Simulation summary

| Compound | Space group | Theory | Maximum local magnetic moment [Bohr magnetons] | Spontaneous magnetization [T] | E(lowest non-FM order) − E(FM) [meV per magnetic atom] |
|---|---|---|---|---|---|
| CaCo₅O₁₀ (calcium cobalt oxide) | No. 2 | r2SCAN+U | 1.01 | 0.00 | -20 |
| TlMnIBr₂ | No. 62 | HSEsol | 4.53 | 0.00 | -2 |